Simulation summary

Crystal; System; Functional; Remark; ¹⁷O NMR quadrupolar coupling parameter C_Q [MHz]
low-density amorphous InGaZnO4 (5.24 g/cm³); "O atom (bonded to 2 Ga and 1 Zn; 3.00 Å from the defect) at an O vacancy holding two H (charge +2; as one H on metal and a hydroxyl; the missing O was bonded to 2 Ga and 1 Zn; nearest metals Ga at 1.7 Å, Ga at 1.9 Å, In at 4.0 Å, Ga at 4.0 Å and Zn at 4.2 Å)"; HSE06 on r²SCAN geometries; "such values missed their lab check; a learned potential made the glass"; 4.81